Calculated properties

We ran r2SCAN on LuAP perovskite and found that its B0 is 221 GPa.
We ran r2SCAN+rVV10 on the (010) facet of Y3HgTe2 in Immm and found that its surface energy is 0.77 J/m2.